DFT-PBEsol gives a (11-20)-oriented hexagonal BaPtTe surface [P6<sub>3</sub>/mmc, no. 194] (film 4.6 angstroms in thickness) an E<sub>vac</sub> − E<sub>CBM</sub> of 2.74 eV.
hybrid DFT (HSE06) predicts that a neutral Se vacancy (site 5 of 5) in Zn8SSe7 [Cm] (32-atom cell) (remark: doubtful: the k-points may have missed a band edge, or a crossing of bands) has a calculated widest band gap in the vicinity of the Fermi level of 2.130 eV and a calculated energy separation between the highest filled and lowest empty states of 2.130 eV.
HSE12+SOC gives a (1 1 0)-oriented tetragonal TiWCr<sub>2</sub>N<sub>2</sub> surface [P4mm, no. 99] (film 4.1 angstroms in thickness) a mean density of states in a window of roughly ±0.2 eV centred on E<sub>F</sub> of 0.300 states/eV per atom.
r2SCAN-L gives sulfur incorporated on the carbon sublattice (SC) (next to 1 Cr and 5 Mo) in orthorhombic Mo<sub>5</sub>CrC<sub>6</sub> [Imm2, no. 44] (sublattice concentration 1/12) a mean density of states in a window of roughly ±0.4 eV centred on E<sub>F</sub> of 0.263 states/eV per atom.
r2SCAN+SOC gives a (11-20)-oriented rhombohedral Ti<sub>4</sub>Ru surface [R-3m, no. 166] (film 8.8 angstroms in thickness) an E<sub>vac</sub> − E<sub>F</sub> of 4.30 eV.
DFT (r2SCAN) predicts that trigonal KPtO<sub>6</sub>I [P312, no. 149] has a ΔE<sub>f</sub> of -0.81 eV atom⁻¹.
DFT (r2SCAN) gives calcium incorporated on the strontium sublattice (CaSr) in monoclinic SrIrGe<sub>2</sub> [C2/c, no. 15] (sublattice concentration 1/8) a lattice parameter along the a axis of 4.512 Å, a cell parameter along the b axis of 17.42 Å, a unit-cell parameter c of 4.305 Å, a ⟨d<sub>NN</sub>⟩ (dopant site, 15-fold coordination) of 3.347 Å and a volume change per atom of -0.698 %.
DFT-PBEsol gives neutral antisite nickel on the platinum sublattice (NiPt) in tetragonal FePtPd<sub>3</sub>Ni<sub>3</sub> [P-4m2, no. 115] (32-atom supercell, elemental reference states) an energy of formation of 0.28 eV.